## KNH2(111) surface in P21/m
DFT-r2SCAN results
surface energy: 0.13 J m⁻²

## CsNb4O10 in P21/c
DFT-r2SCAN results
remark: the magnetic order is undecided
magnetic moment: 0.06 μB per atom

## K3BiO in P1
DFT-HSE06 results
calculated minimum direct band gap: 1.17 eV

## CrSe2 in P-3m1, (0001) surface, slab: large
BEEF-vdW, on RPBE's structures results
E_ads(O) from BEEF-vdW: 2.37 eV
E_ads of OOH (BEEF-vdW): 4.09 eV
oxygen adsorption energy minus OOH adsorption energy calculated with the BEEF-vdW functional: -1.73 eV

## Ni2PtSi6 in Immm, (121) surface, no spin
DFT (LDA) results
surface energy: 1.28 J m⁻²

## Ca12Mg5AuIr6O36 in P-1
DFT-HSE06 results
calculated band gap: 0.71 eV

## InClF2 in Imma
G0W0 with spin-orbit coupling results
calculated band gap: 4.74 eV

## LiSr2BiSe in P63/mmc
DFT-r2SCAN results
ε_∞ (r2SCAN): 6.98

## Ti5AlSn3 in P63/mcm, O interstitial (O(i))
DFT-r2SCAN results
binding energy of a single interstitial O atom: 2.63 eV
ΔV on adding one O atom: 11.1 Å³
change in total magnetic moment of the cell on adding one O atom: 0.28 Bohr magnetons

## In2S in R-3m
r2SCAN+rVV10 results
bulk elastic modulus: 42 GPa

## Sr2Zr5N8 in Cm
DFT-r2SCAN results
energy above the lowest-energy combination of other phases: 41 meV/atom

## Ge4As2Te7 in R3m
rev-vdW-DF2 results
ρ_calc: 6.16 g/cm³
energy above the lowest-energy combination of other phases: 32 meV/atom
measured: Ge4As2Te7 (trigonal, R-3m): density 6.3 g/cm³ (X-ray density)

## Rb2ZnO2 in Ibam
DFT-r2SCAN results
ρ_calc: 4.73 g/cm³
energy above the lowest-energy combination of other phases: 8 meV/atom
cohesion energy: 3.15 eV per atom

## GaSb2S4Cl in P21/m
G0W0 from r2SCAN (with r2SCAN's spin-orbit coupling added) results
calculated G0W0+SOC direct band gap: 2.75 eV
calculated energy of the minimum direct gap above E_g in G₀W₀ with SO coupling: 0.13 eV

## HfMo in Fd-3m
DFT-r2SCAN results
ρ_calc: 12.61 g/cm³
cohesion energy: 5.89 eV per atom
density of states at the Fermi energy: 1.104 per eV per atom

## Mn12Ge11SiO36 in P1
DFT-HSE06 results
volume: 11.9 A^3/atom

## Ti3C2Bi2 in R-3m
r2SCAN+rVV10 results
ΔE_f: -0.70 eV per atom

## YRhO3(011) surface in Cmcm
DFT-r2SCAN results
surface energy: 1.72 J m⁻²

## KCuZnTe2(001) surface in I-4m2
DFT-r2SCAN results
surface energy: 0.23 J m⁻²

## Be3ReO2(OH)N2 in Pm, gap: HSE06, wavelength: 589, thickness: 500
r2SCAN+rVV10 with independent particles and HSE06's gap results
polarization-dependent absorption edge shift: 1.66 eV
α(589 nm): 0.00 per μm
theoretical maximum solar cell efficiency for a film 500 nm thick: 2.1 %
independent-particle electronic dielectric constant: 5.85

## TaNbS(001) surface in P4/nmm
vdW-DF3-opt2 results
workfunction: 4.30 eV

## CaLaAlGeN4 in P21
DFT-HSE06 results
calculated band gap: 3.90 eV

## palmierite-type Ba3Nb2O8 in R-3m
DFT-r2SCAN results
ρ_calc: 5.32 g/cm³
energy above the lowest-energy combination of other phases: 24 meV/atom
cohesion energy: 6.37 eV per atom

## Ni9O14 in P-1
r2SCAN+U results
ΔE_f: -0.91 eV per atom